According to ωB97X-D3(BJ), the transition state of the gas-phase abstraction WH2Cp2 + Br → WHCp2 + HBr (doublet pathway) has a r(W–H) for the bond being broken of 1.86 Å, a Mayer bond order of the breaking W–H bond of 0.49, a length of the developing bromine–hydrogen bond of 1.87 Å and a Mayer bond order of the developing bromine–hydrogen bond of 0.38.

According to ωB97X-D3(BJ), the gas-phase protolysis WHCp2(OH) + H2O → WCp2(OH)2 + H2 has a length of the reacting W–H bond in the first reactant of 1.70 Å, a Mayer's bond order for the reacting tungsten-hydrogen bond in the first-listed reactant of 0.90, a W Hirshfeld charge (first reactant) of 0.32 e, a bond distance d(H–O) (reactant 2, reacting bond) of 0.96 Å and a H–O Mayer bond order in the second reactant (reacting bond) of 1.00.